crystal & system & theory & remark & defect transition level above the valence band of InP for charge -1 → 0, without lattice relaxation after the transition [eV] & energy gained by relaxing the defect in charge state 0 from the geometry of charge state -1 [eV] & mass-weighted distortion ΔQ (0/-1) [amu^½ Å] \\
\hline
V_P near the interface of Al$_2$O$_3$ with the In-terminated (001) face of InP & 1.9 Å into the InP from interface 2, the lower cation-terminated (001) face of InP against Al2O3, at a site bonded to 4 In & HSE06 & one site in one model; one charge is only metastable; includes a wider rearrangement of the stack; this method missed its lab check; includes rebonding & 0.88 & 1.01 & 32.2 \\